Calculations on one C atom on defective freestanding ML h-BN (single V_B) (at the transition state for passing through) with rev-vdW-DF2 on r²SCAN+rVV10 geometries yield a net magnetic moment of 1 μB.

Calculations on F_N defect in a freestanding h-BN monolayer with hybrid DFT (HSE06) (remark: such sites, shapes and spins missed their lab check) yield a μ_spin, net, at charge 0 of 0.0 μB, a minimum F–B distance for defect charge 0 of 1.34 Å, a F Bader charge, charge state 0 of -0.87 e, a μ_spin, net, at charge -1 of 1 μB, a minimum F–B distance for defect charge -1 of 1.34 Å and a F Bader charge, charge state -1 of -0.88 e.

With hybrid DFT (HSE06), we obtain for an O vacancy with 2 La in place of 2 Hf beside it near the interface of amorphous HfO2 on amorphous In2O3 (5.4 Å into the amorphous HfO2 from interface 1) (remark: one site in one model) a net spin moment, q = +1 of 1 μB and a highest Hirshfeld atomic spin density, on O, q = +1 of 0.53 μB.

With hybrid DFT (HSE06), we obtain for a regular Si-Si bond with added 2 F near the interface of Si4O5N2 on Si(001) (1.0 Å into the Si from interface 1) (remark: one site in one model) a net spin moment, q = 0 of 0.00 μB.